Within r²SCAN molecular dynamics, the recoil ejection of OH from the surface of α-cristobalite SiO₂(101), 4.9 nm⁻² F, + 0.6 nm⁻² HF (kick along the outward normal to the group OH as a whole, which has 1 O-Si bond to the surface and whose O lies 0.61 Å below the highest atom, 1.63 nm² cell at 0 K, one trajectory after a recoil of 8.219 eV) is found to have a magnetic moment within the OH's atomic spheres (at 95.81 fs) of 0.77 μB and a magnetic moment within the OH's atomic spheres (at 122.81 fs) of 0.78 μB.
the gas-phase ligand exchange MoHCp(CO)3 + Al(CH3)3 → Mo(CH3)Cp(CO)3 + AlH(CH3)2 was studied in transition-state theory with Eckart tunneling on r²SCAN-D4//ωB97X-D3(BJ) (remark: not checked against measurements), where its log10 of the rate constant in cm³ molecule⁻¹ s⁻¹ (100 °C, high-pressure limit) equals -39.7, its log10 of the rate constant in cm³ molecule⁻¹ s⁻¹ (200 °C, high-pressure limit) equals -34.6, its log10 of the rate constant in cm³ molecule⁻¹ s⁻¹ (300 °C, high-pressure limit) equals -31.2 and its log10 of the rate constant in cm³ molecule⁻¹ s⁻¹ (400 °C, high-pressure limit) equals -28.8.
One impact of a neutral 35 eV Ar atom on amorphous Al₂O₃ with fluorine, reconstructed (incident along the normal, aimed at a point 0.1 Å from the highest atom, which is F, on a line that passes 0.07 Å from F 1.3 Å above the top and 0.98 Å from Al at the top, slab at 0 K, at the moment of the greatest force on the projectile) was studied in r2SCAN (remark: not checked against measurements; one trajectory, not a mean; a learned potential made the glass), where its potential energy (relative to the slab at rest and the projectile far away) equals 13.88 eV.
Within LAK with a full core hole on r²SCAN geometries, an O atom (of a hydroxyl; neighbours Ga at 1.94 Å (which has 5 O), In at 2.29 Å (6 O), In at 2.62 Å (6 O); H at 0.972 Å; 0.97 Å from the defect) at interstitial H (charge +1; as a hydroxyl; nearest metals Ga at 2.5 Å, In at 2.7 Å, Ga at 2.9 Å, In at 3.1 Å and Zn at 3.1 Å) in a-InGaZnO₄ model prepared by cooling at 3 K/ps (1 eV broadening, energy scale calibrated to ZnO's measured peak) (remark: such values missed their lab check; a learned potential made the glass) is found to have an onset of the O K-edge absorption (where the cross-section reaches 0.25 Mb) of 533.63 eV, a centroid of the O K-edge absorption (over 528 to 548 eV) of 538.89 eV, a peak energy of the O K-edge absorption (1st of 2 peaks) of 535.5 eV and a peak energy of the O K-edge absorption (2nd of 2 peaks) of 539.1 eV.
Within r2SCAN, a Zn atom (bonded to 5 O; 3.41 Å from the defect) at interstitial H (charge +1; as a hydroxyl; nearest metals Ga at 2.5 Å, In at 2.6 Å, In at 2.6 Å, In at 2.9 Å and In at 3.1 Å) in amorphous In-Ga-Zn oxide (In:Ga:Zn = 5:1:3) (remark: such values missed their lab check; a learned potential made the glass) is found to have a quadrupole coupling C_Q of ⁶⁷Zn of -14.0 MHz and a field-gradient asymmetry η of 0.85.
The vacancy–H complex (V_Si–Hᵢ) in 3C-silicon carbide (F4̄3m) (in its lowest form at each charge) was studied in HSE06 (remark: the spin is unsure; not checked against measurements), where its change in formation energy at a hydrostatic volume change of -1.5% (charge -1, Fermi level at the valence band top) equals 61 meV, its change in formation energy at a hydrostatic volume change of +1.5% (charge -1, Fermi level at the valence band top) equals -72 meV, its change in formation energy at -2% biaxial strain in the (001) plane in the most favourable orientation (charge -1, Fermi level at the valence band top) equals -35 meV, its change in formation energy at +2% biaxial strain in the (001) plane in the most favourable orientation (charge -1, Fermi level at the valence band top) equals -324 meV, its change in formation energy at -1% strain under uniaxial stress along [110] in the most favourable orientation (charge -1, Fermi level at the valence band top) equals -60 meV and its change in formation energy at +1% strain under uniaxial stress along [110] in the most favourable orientation (charge -1, Fermi level at the valence band top) equals -90 meV.
Within HSE06 ΔSCF on r²SCAN geometries, the Al–N complex (Al_Y–N_O) in cubic yttrium(III) oxide (Ia3̄) (charge -1, on the Y site with 6 O at 2.25 to 2.33 Å, atom: Y with 5 O at 2.16 to 2.44 Å and 1 N at 2.38 Å, 2.4 Å from the defect) (remark: such values missed their lab check, which had only other elements) is found to have a core-level Y 3d binding-energy shift (relative to the same site in the perfect crystal) of -0.77 eV and a core-level Y 3d binding-energy shift (relative to the mean over Y's sites in the perfect crystal) of -0.80 eV.
Cl_O in amorphous In-Ga oxide (In:Ga = 1:1) (mean over sites) was studied in r²SCAN + transition-state theory (remark: a learned potential made the glass; not checked against measurements; a lower hop is often missed; one hop doesn't show how mobile it is), where its log10 of the lowest-barrier hop's rate per second (charge +1, Cl moves to another place, at 100 °C) equals -13.0, its log10 of the lowest-barrier hop's rate per second (charge +1, Cl moves to another place, at 250 °C) equals -5.7 and its log10 of the lowest-barrier hop's rate per second (charge +1, Cl moves to another place, at 400 °C) equals -1.6.